Calculated properties

Task: estimate the r2SCAN+D4 result for bismuth telluride iodide (space group C2/m, monoclinic).
Answer: volume 38.0 Å³ per atom

Q: What does r2SCAN give for LaAu3In4 (space group P4/mmm, tetragonal)?
A: The volume is 23.8 Å³ per atom.

Q: What does r2SCAN+rVV10 give for Na2InAlS4 (space group I-4)?
A: The volume is 23.9 Å³ per atom.

Q: What does PBEsol give for Ra3SrBi2 (space group Immm, orthorhombic)?
A: The volume is 45.2 Å³ per atom.